Simulation summary

1. InGaZnO₄ (amorphous), O atom (bonded to 3 In and 1 Zn; 3.55 Å from the defect) at interstitial H (charge -1; as H on metal; nearest metals In at 1.8 Å, In at 1.9 Å, Ga at 3.1 Å, Ga at 3.2 Å and Zn at 3.4 Å): LAK on r2SCAN geometries (remark: such values missed their lab check; a learned potential made the glass; usually not the lowest form at this charge; includes a lasting rearrangement of the glass) quadrupole coupling C_Q of ¹⁷O -1.99 MHz